formula & symmetry & system & method & remark & result \\
\hline
the product complex of the gas-phase ligand exchange InF3 + BCl3 → InClF2 + BCl2F & - & singlet & PW6B95-D3(BJ)//ωB97X-D3(BJ) & not checked against measurements & enthalpy at 298 K relative to the separated reactants -192.9 kJ/mol \\
near-interface indium vacancy in the Al2O3/As-terminated In0.5Ga0.5As(001) stack & - & depth 5.4 Å in In0.5Ga0.5As from interface 2, the lower (001) In0.5Ga0.5As face, As-terminated, in contact with Al2O3, bonded to 4 As & HSE & one site in one model; a metastable level; the defect moves or rebonds away from this site; this method missed its lab check; includes rebonding & mass-weighted displacement ΔQ between the charge states (+1/0) 33.6 amu^½ Å \\
adsorbate-free Ru(0001) surface & - & ordered monolayer of the carboxylic acid C19H38O2 (R-COOH → RCOO* + ½ H2, R = octadecyl), grafting density 3.97 molecules/nm², 1 per simulation cell & r2SCAN+rVV10 on rev-vdW-DF2 geometries & not checked against measurements & reaction energy per molecule (from the uncoated surface and the gas, negative if favourable) -2.93 eV; work function of the uncoated surface 5.17 eV \\
oxygen vacancy (V_O) in amorphous indium gallium zinc oxide with In:Ga:Zn = 3:2:1 & - & 174-atom supercell, sample 6 & HSE06 (relaxed in HSE06) & a learned potential made the glass; not checked against measurements; the RPA puts such levels lower in energy & transition level below conduction band (+2/0, between each charge's most stable site) -0.41 eV \\
a C vacancy near the interface of nitrided SiO2 on the polar faces of 4H-SiC & - & 3.8 Å into the 4H-SiC from interface 1, the Si face, (0001), of 4H-SiC against nitrided SiO2, at a site bonded to 4 Si & HISS & one site in one model; shallow levels aren't counted & stable charge with the Fermi level at the VBM of 4H-SiC 2 e; stable charge with the Fermi level at the CBM of 4H-SiC -2 e \\
surface reaction SiH3Br_ads → SiH2Br_ads + H_ads on tetragonal MoSi2(110) terminated by both Mo and Si atoms & - & - & r2SCAN+rVV10//rev-vdW-DF2 & not checked against measurements & reaction energy (each species adsorbed separately) 0.16 eV \\
2H-MoS2 & P63/mmc & C on S's site next to Re on Mo's site, 2H polytype, at the measured lattice, charge 0, Cs symmetry, local vibrational mode: the 3rd highest of 3 & r²SCAN & - & share of the mode's kinetic energy (on the defect's C) 0.90; share of the mode's kinetic energy (on a Mo 2.05 Å from the defect's C, the higher in share of 2 such) 0.03; share of the mode's kinetic energy (on a Mo 2.05 Å from the defect's C, the lower in share of 2 such) 0.03; angle of the motion from the c axis (for the defect's C) 40 degrees \\
amorphous ternary oxide containing gallium and zinc in a mole ratio of 2 to 1 & - & O atom (neighbours Ga at 1.86 Å (which has 4 O), Zn at 2.01 Å (4 O), Zn at 2.06 Å (4 O), Zn at 2.15 Å (4 O); 2.42 Å from the defect) at an O vacancy (charge +2; the missing O was bonded to 2 Ga and 1 Zn; nearest metals Zn at 1.9 Å, Ga at 2.5 Å, Ga at 2.8 Å, Ga at 2.8 Å and Ga at 3.2 Å) & r2SCAN with a full core hole & such values missed their lab check; a learned potential made the glass & shift of the onset of the O K-edge absorption (relative to the same atom without the defect) 0.07 eV; shift of the centroid of the O K-edge absorption (relative to the same atom without the defect) -0.52 eV \\
Al(C2H5)3 adsorbed on the CH3O-precovered Al-terminated Al3Ta(110) surface (8.6 CH3O/nm²) & - & surface cell area 1.4 nm² & RPBE//rev-vdW-DF2 & the same calculation in rev-vdW-DF2 missed its lab check on clean surfaces; an adsorbed state may be short-lived; it may split as it lands; the layer has a lower arrangement that the search missed; it binds differently on the clean surface & change in adsorption energy from the clean surface (positive if weaker) 0.42 eV \\
β-Si3N4(0001) with a mixed termination of 6.0 NH and 6.0 Cl per nm² & - & etch step (*N)2(*NH)SiCl + HF(g) + H2O(g) → (*N)2(*NH)SiF + HCl(g) + H2O(g) (HF replacing Cl, with H2O as the proton's relay), 1.50 nm² surface cell & transition-state theory on HSE06-D3(BJ)//r2SCAN+rVV10 with a CCSD(T) cluster correction & r2SCAN+rVV10 missed its lab check on barriers & log10 of the rate constant of crossing the barrier in s⁻¹ (from the adsorbed state, 25 °C) -15.3; log10 of the rate constant of crossing the barrier in s⁻¹ (from the adsorbed state, 250 °C) -4.1; log10 of the rate constant of crossing the barrier in s⁻¹ (from the adsorbed state, 600 °C) 1.7 \\
W_Ga with added H near the a-Al2O3/a-InGaZnO4 interface & - & 2.6 Å from interface 2 on the amorphous InGaZnO4 side & HSE & one site in one model; includes a wider rearrangement of the stack; an unsure charge correction; its depth differs with its charge; not checked against measurements & binding energy (positive if bound) relative to interstitial H 4.7 Å into the amorphous InGaZnO4 (Fermi level at the VBM of amorphous InGaZnO4) 0.02 eV; binding energy (positive if bound) relative to interstitial H 4.7 Å into the amorphous InGaZnO4 (Fermi level at mid-gap of amorphous InGaZnO4) 0.02 eV; binding energy (positive if bound) relative to interstitial H 4.7 Å into the amorphous InGaZnO4 (Fermi level at the CBM of amorphous InGaZnO4) 0.02 eV \\
tetragonal rutile SnO2 & - & Ga-for-Sn substitution adjacent to an Al-for-Sn substitution, charge -1, spin 1/2, about Cs symmetry, nucleus: Sn with 6 O at 2.05 to 2.09 Å, 4.79 Å from the atom with the most spin, mean of 2 alike & PBEsol on HSE06 geometries & the isotropic part lacks core polarization & isotropic ¹¹⁹Sn hyperfine coupling a 21.8 MHz; axial ¹¹⁹Sn hyperfine coupling b (A∥ = a + 2b) -0.37 MHz \\
a-InGaZnO4 model prepared by cooling at 3 K/ps & - & O atom (bonded to 2 Ga and 1 Zn; 3.07 Å from the defect) at an O vacancy (charge 0; the missing O was bonded to 1 In, 1 Ga and 1 Zn; nearest metals Zn at 1.5 Å, In at 1.6 Å, Ga at 2.6 Å, Ga at 3.3 Å and In at 3.7 Å) & r²SCAN & such values missed their lab check; a learned potential made the glass & quadrupole coupling C_Q of ¹⁷O -4.98 MHz; field-gradient asymmetry η 0.81 \\
CdI2-type HfS2 & - & Ni-for-Hf substitution & G₀W₀@r2SCAN + r2SCAN+rVV10 relaxation energies & less sure for a partly filled d or f shell; a charge may not be stable; not converged with the cell's size; not checked against measurements & transition level above valence band (0/-1) 0.96 eV \\
amorphous oxide with a metal composition of In:Ga:Zn = 5:1:6 & - & 11 non-hydroxyl O atoms (those within 4 Å of the defect) at interstitial H (charge +1; as a hydroxyl; nearest metals Zn at 2.4 Å, Zn at 2.4 Å, In at 2.6 Å, Ga at 2.7 Å and In at 2.9 Å) & r²SCAN & not checked against measurements; a learned potential made the glass; without the cell's charged background, about 0.2 eV higher per unit of positive charge & mean initial-state O 1s binding-energy shift (relative to the same atoms without the defect) 0.09 eV \\
zinc-blende GaAs & F-43m & As on Ga's site next to C on As's site, in its lowest form at each charge & DD-r2SCAN & - & relaxation volume (charge +1, Fermi level at the valence band top) -23.6 Å³; relaxation volume (charge +1, Fermi level at the conduction band bottom) -5.3 Å³; slope of the formation energy with tensile biaxial strain in the (001) plane (charge +1, Fermi level at the valence band top) 126 meV/%; slope of the formation energy with tensile strain under uniaxial stress along [110] (charge +1, Fermi level at the valence band top, minimum over orientations) 60 meV/%; slope of the formation energy with tensile strain under uniaxial stress along [110] (charge +1, Fermi level at the valence band top, maximum over orientations) 65 meV/% \\
vacuum-separated ZrO2 (101) slab containing 6 cation planes and constructed from the tetragonal structure (space group P42/nmc) & - & indexed on a 3.6 × 3.6 × 5.2 Å cell, clean surfaces, 1 Sn substituting for Zr per 45 Å² cell, dopants in the surface cation layer & r2SCAN+rVV10 & not checked against measurements & solution energy (taking up rutile SnO2 and giving off monoclinic ZrO2) 0.352 eV per Sn; change on doping in the vacuum-level step (face near the dopants minus far face) -0.01 eV \\
Ti & P6_3/mmc & Ag on Ti's site at the top of the slip by 1/3[-12-10] on (10-10) & r²SCAN & not checked against measurements; this method probably overstates the magnetism & segregation energy (on the site nearest the fault plane, negative if bound) -0.080 eV; segregation energy (on the lowest site near the fault, negative if bound) -0.243 eV \\
cubic InP & F-43m & Bi-for-In substitution, total spin moment of 1 μB in the +1 charge state and 0 μB in the 0 charge state & r²SCAN & such energies were too low in their lab check & vertical emission energy if radiative (electron capture at charge +1) 0.38 eV; vertical photoionization energy (electron release from charge 0) 0.66 eV; vertical emission energy if radiative (hole capture at charge 0) 0.37 eV; vertical photoionization energy (hole release from charge +1) 0.65 eV \\
ZnEt2 adsorbed on Cu(100), with half a layer of Cl in fourfold hollows (c(2×2)) & - & coverage 0.99 per nm², intact & r2SCAN+rVV10 & not checked against measurements & adsorption energy (negative if bound) -0.54 eV \\
Al3Y & P63/mmc & interstitial O next to a vacancy of Al, in a hole beside the vacant site & r2SCAN + defect scattering theory & not checked against measurements & residual resistivity in the dilute limit (averaged over directions) 64.0 μΩ cm per at.%; residual resistivity in the dilute limit (along a) 84.4 μΩ cm per at.%; residual resistivity in the dilute limit (along c) 23.4 μΩ cm per at.% \\
Hf_Ta in a-Ta40W35Si25 & - & site average & RPBE on r2SCAN geometries & not checked against measurements; a learned potential made the glass; only 2 sites gave a value; sites were chosen for an easy hop of the host's atom & binding energy to a neighbouring Ta vacancy (positive if they attract) 0.31 eV; barrier to hop into a neighbouring Ta vacancy 0.53 eV; activation energy of the vacancy hop relative to Ta's own (barrier difference less binding) -0.61 eV \\
hafnon (HfSiO4) & - & interstitial Pt atom & HSE & - & distance from the Pt atom to its nearest neighbour, Si (charge -4) 2.30 Å \\
amorphous In-Zn oxide (In:Zn = 1:5) & - & O atom (bonded to 4 Zn; 3.53 Å from the defect) at an O vacancy (charge 0; the missing O was bonded to 4 Zn; nearest metals Zn at 1.7 Å, Zn at 1.7 Å, Zn at 1.8 Å, Zn at 2.4 Å and Zn at 3.2 Å) & r²SCAN & not checked against measurements; a learned potential made the glass; with the core hole its sign may differ & initial-state O 1s binding-energy shift (relative to its element's mean in the defect-free film) -0.37 eV; initial-state O 1s binding-energy shift (relative to the same atom without the defect) 0.07 eV \\
aqueous cleavage of the Si-H bond in Si(SiH3)(OH)2-H (Si cluster model) by HF with H3O⁺ & - & microsolvated by 3 additional H2O, c(preassociated etchant) = 1 mol/L, associative path & ωB97M-V/C-PCM//B3LYP-D4 & this method missed its lab check & Gibbs energy of the reactant complex relative to the separated reactants (25 °C) 20.3 kJ/mol; Gibbs energy of the first transition state relative to the separated reactants (Si-F forms and 3 H transfers, 25 °C) 54.4 kJ/mol; Gibbs energy of the intermediate relative to the separated reactants (adduct, 25 °C) 5.9 kJ/mol; Gibbs energy of the second transition state relative to the separated reactants (Si-H breaks and 2 H transfers, 25 °C) 74.8 kJ/mol; Gibbs energy of the product complex relative to the separated reactants (25 °C) -93.1 kJ/mol \\
Si-I & - & Sb on a lattice site adjacent to Bi on a lattice site, total spin moment of 0 μB in the +2 charge state and 1 μB in the +1 charge state & HISS & the pair isn't bound at some charges; such values missed their lab check & vertical emission energy if radiative (electron capture at charge +2) 0.33 eV; vertical photoionization energy (electron release from charge +1) 0.40 eV; vertical emission energy if radiative (hole capture at charge +1) 1.02 eV; vertical photoionization energy (hole release from charge +2) 1.09 eV \\
the reaction MoOF4* + B* → MoOF3* + BF* on Mo(110) precovered with 23.2 B per nm² & - & 1.12 nm² cell & harmonic transition-state theory on optB88-vdW//rev-vdW-DF2 & the same calculation in rev-vdW-DF2 missed its lab check on clean surfaces' barriers; the barrier may be too high, as the path starts above the reactants' lowest state; the barrier may be too low, as DFT didn't follow the whole path; DFT didn't follow the whole path; may be too fast, as any rise to the separated fragments isn't counted & log10 of the forward rate constant in s⁻¹ (200 °C, per site at unit coverages) 4.5; log10 of the forward rate constant in s⁻¹ (300 °C, per site at unit coverages) 6.0; log10 of the forward rate constant in s⁻¹ (400 °C, per site at unit coverages) 7.0 \\
Mg at the Σ3 (112)[1-10] symmetric tilt grain boundary (coherent twin) in bcc W & - & taking the place of tungsten atoms, 8.13 solute atoms per square nanometre & PBEsol with spin–orbit coupling + Landauer transport & the same calculation in r2SCAN missed its lab check on pure metals' clean boundaries; the functionals differ widely on the added resistance; may not be converged & specific resistance added to the clean boundary's 0.48 fΩ m²; specific resistance 1.67 fΩ m²; mean electron reflection probability 56.6 %; Landauer conductance per area 0.3393 ×10¹⁵ S/m² \\
interstitial H in non-crystalline In-W oxide of metal ratio In:W = 14:1 & - & mean of the samples & HSE & a learned potential made the glass; not checked against measurements; the RPA puts such levels lower in energy; single trapped electrons weren't searched, and may be lower in hybrids; some of its traps are shallow in r2SCAN, and may ionise in a larger cell & transition level below conduction band (+1/-1, between each charge's most stable site) -0.86 eV \\
4H-SiC & P63mc & Ga on Si's site next to a vacancy of C, in its lowest form at each charge & r²SCAN & not checked against measurements & relaxation volume (charge +1, Fermi level at the valence band top) 2.2 Å³; relaxation volume (charge +1, Fermi level at the conduction band bottom) 2.5 Å³; slope of the formation energy with tensile biaxial strain in the (001) plane (charge +1, Fermi level at the valence band top) -67 meV/%; slope of the formation energy with tensile strain under uniaxial stress along [100] (charge +1, Fermi level at the valence band top, minimum over orientations) -44 meV/%; slope of the formation energy with tensile strain under uniaxial stress along [100] (charge +1, Fermi level at the valence band top, maximum over orientations) -19 meV/% \\
gaseous SnMe2I & - & name: iododimethyltin & binary-encounter-Bethe (BEB) theory on G0W0 levels//ωB97X-D3(BJ) & not checked against measurements & electron-impact ionization rate coefficient (Maxwellian electrons, kT = 2 eV) 1e-15 m³/s; electron-impact ionization rate coefficient (Maxwellian electrons, kT = 3 eV) 6.6e-15 m³/s; electron-impact ionization rate coefficient (Maxwellian electrons, kT = 5 eV) 3.5e-14 m³/s; electron-impact ionization rate coefficient (Maxwellian electrons, kT = 10 eV) 1.5e-13 m³/s \\
subsurface O interstitial at the Ir(211) stepped surface & - & energetically most favourable site up to 2.15 Å into the slab, at 1.4 O atoms per square nanometre & rev-vdW-DF2 & - & vibrational frequency of O in the fixed host (lowest of three modes) 532 cm⁻¹; vibrational frequency of O in the fixed host (middle of three modes) 545 cm⁻¹; vibrational frequency of O in the fixed host (highest of three modes) 558 cm⁻¹ \\